First-principles data

crystal, symmetry, functional, remark, result
SrLa2Pt9, No. 166, r2SCAN, -, incompressibility 163 GPa
CsHg2MnCl8, P-1, r2SCAN+U+rVV10, -, average net Bader charge per Cs atom 0.89 e; average net Bader charge per Hg atom 0.90 e; average net Bader charge per Mn atom 1.60 e; average net Bader charge per Cl atom -0.53 e
MgTi4Ru5, No. 123, r2SCAN, -, real permittivity ε′ at 633 nm 22; ε_2 at 633 nm 29
Mg8AgZn2, No. 12, r2SCAN, -, C_abs/V of a small sphere in water (400–700 nm) 6.9 μm²/μm³; C_abs/V of a small sphere in water (700–1350 nm) 2.1 μm²/μm³
NaTl2CeI6, No. 146, r2SCAN+U, -, E(VB) − E(VB−1) in the spin channel of the valence-band maximum 0.32 eV; energy offset to the valence-band maximum of the other spin channel 0.32 eV
YPdAuSi2, No. 119, r2SCAN, -, calculated electronic band gap 0.00 eV
Y2Ni12P7, No. 147, r2SCAN, -, CIE L* 74; CIELAB red-green coordinate a* 3; color parameter b* 4; chroma in the CIE L*a*b* colour space 5
K3La(BO3)2, No. 58, r2SCAN shifted to the HSE06 gap, -, long-wavelength refractive index 1.63; high-frequency dielectric constant 2.66; real part of the complex refractive index at 589 nm 1.65; Δn (long-wavelength limit) 0.035; optical birefringence at 589 nm 0.037; V-number 52
Ti2Se3, No. 167, r2SCAN, -, average titanium spin moment with its induced spin polarisation included 1 Bohr magnetons
AuSb2As, Cm, r2SCAN, -, calculated band gap including spin-orbit coupling 0.00 eV
Sn4Bi2Sb, R-3m, r2SCAN+rVV10, -, "ħω_p 6.20 eV; v_F,rms 11.2 ×10⁵ m/s; bulk resistivity × electron mean free path 15.4 ×10⁻¹⁶ Ω m²; minimum plasma energy ħω_p 5.07 eV; ħω_p (max) 6.69 eV; resistivity–mean free path product along the best axis 13.5 ×10⁻¹⁶ Ω m²"
KCuAlF6, No. 62, r2SCAN, elastically unstable, elastic modulus c44 4.0 GPa; elastic modulus c55 32.6 GPa; elastic modulus c66 -4.3 GPa
CsRbFeF6, I-4m2, r2SCAN+U, -, formation energy from the elements -2.66 eV per atom
Y2CoAu, No. 123, r2SCAN, -, formation energy from the elements -0.53 eV per atom
BaSc2S4, No. 63, HSE06, -, calculated electronic band gap 1.79 eV
YAgAs2, No. 139, r2SCAN, -, shortest Ag–As bond length 2.77 angstrom; shortest As–As distance 2.79 angstrom; shortest Y–As bond length 2.95 angstrom
La2Pd3CuGe4, No. 115, r2SCAN, -, mean atomic volume 19.2 Å³ per atom
Cs6AtBr5, No. 12, r2SCAN+SOC, -, r2SCAN+SOC band gap 3.69 eV
V6CrGa, No. 38, r2SCAN, -, vanadium 3d occupation number per atom 4.0; occupied V 3d band center relative to the Fermi level -1.46 eV; chromium 3d occupation number per atom 5.2; occupied Cr 3d band center relative to the Fermi level -1.61 eV; gallium 4s occupation number per atom 1.2; occupied Ga 4s band center relative to the Fermi level -7.35 eV
NbPt2Cu, No. 139, r2SCAN, -, intensity reflection coefficient at 450 nm 53 %; intensity reflection coefficient at 550 nm 53 %; intensity reflection coefficient at 633 nm 49 %; intensity reflection coefficient at 650 nm 49 %
CsMg2Zn2P3, No. 47, r2SCAN, -, m_e*[010] 0.20 m0; electron effective mass along [001] 0.38 m0; electron effective mass along the a axis 0.44 m0
Pd3Au3In2, Pmmm, r2SCAN, -, elastic modulus c11 182 GPa; elastic modulus c12 132 GPa; elastic modulus c13 127 GPa; elastic modulus c22 181 GPa; elastic modulus c23 135 GPa; elastic modulus c33 178 GPa
C11H18N2O2, P-1, r2SCAN+rVV10, -, elastic shear modulus 6.7 GPa; E 16.9 GPa; Poisson ratio (ν) 0.27; crystallographic density D_x 1.34 g/cm3; B 11.7 GPa; universal elastic anisotropy index 1.9
V2InC, P63/mmc, r2SCAN, -, average net Bader charge per V atom 1.19 e; average net Bader charge per In atom -0.53 e; average net Bader charge per C atom -1.86 e